According to GGA-PBEsol, Mg diffusion within the Σ5 symmetric tilt grain boundary with (310) boundary plane and [001] tilt axis in fcc Rh (remark: the same calculation in r2SCAN missed its lab check) has a migration energy of the Mg–vacancy pair on Rh sites along [1-30] of 1.60 eV and a migration energy of the Mg interstitial or interstitialcy along [1-30] of 0.99 eV.
According to GGA-PBEsol, the band of the antisymmetric N-H stretch of NH2 bonded to Hf (2 modes per cell) at the reacting site after the step N-H* + N-Hf(NH2)3* → (N)2Hf(NH2)2* + NH3 (earlier: HfCl4 binds at N-H and loses Cl as HCl, then NH3 replaces the grafted group's Cl with NH2, releasing HCl (three times)) on AlN(10-10), with one NH2 on each top Al and one H on each top N (0.9 nm² cell) (remark: not checked against measurements; the product may have lower forms) has an out-of-plane IR intensity per cell of 7.1 km/mol.
At the r²SCAN level, an ordered alloy with aluminum at a site fraction x = 1/8 on the indium sublattice of indium(III) phosphide (space group No. 216) (cell formula In7AlP8, SG F-43m, charge 0, tensile axis [111], other σij = 0) shows a lateral strain ε_lat parallel to [1-10] at 15% axial extension of -2.0 %, a lateral strain ε_lat parallel to [1-10] at 16.3% axial extension of -2.0 %, a lateral strain ε_lat parallel to [1-10] at 17.5% axial extension of -2.0 %, a lateral strain ε_lat parallel to [1-10] at 18.8% axial extension of -1.9 % and a lateral strain ε_lat parallel to [1-10] at 20% axial extension of -1.8 %.
According to optB88-vdW on rev-vdW-DF2 geometries, an ordered monolayer of the phosphonic acid C12H27O3P (R-PO(OH)2 → RPO3H* + H*, R = dodecyl, H* on a surface anion) on bare α-Al2O3(1-102) slab (Γ = 4.11 molecules nm⁻², 1/cell) (remark: this kind of calculation missed its lab check; such changes were mostly too negative) has a vacuum level shift ΔE_vac on coating, excluding band bending of -1.14 eV.